First-principles data

P$_4$SO$_6$ (No. 14), at 2 GPa / RS-DDH / computed E$_g$^dir 5.286 eV
TiPdAu (No. 107), -1% uniaxial strain along [110] / r²SCAN+rVV10 / DOS within ~0.2 eV of E$_F$ 0.456 states/eV per atom / mean magnitude of the group velocity on the Fermi surface 4.111 10⁵ m/s